Simulation summary

rev-vdW-DF2 gives the band of the symmetric Si-C stretch of CH3 bonded to Si (mixed with the motion of the slab's own bonds; one mode per cell) at the reacting site before the step O-H* + O-SiMe2(NMe2)* → (O)2SiMe2* + HNMe2 (earlier: SiMe2(NMe2)2 binds at O-H and loses NMe2 as HNMe2) on amorphous SiO2 with 4.1 OH per nm² (1.5 nm² cell) (remark: not checked against measurements; one small patch, and a learned potential made the glass; less sure, as it couples to atoms that were held) an IR band intensity per simulation cell (electric field along the surface normal) of 5.2 km/mol.

PBEsol gives the band of the bend of SiH bonded to Ge (mixed with the bend of SiH bonded to three Si; one mode per cell) at the reacting site after the step SiH3* → SiH* + H2(g) (at two bonded surface atoms (Ge-SiH3 and Ge-H)) on otherwise H-covered Si(110) (1.3 nm² cell) (remark: not checked against measurements; the product may have lower forms; rough, from few k-points) an absolute IR intensity A per cell (E ∥ surface, both directions summed) of 110 km/mol.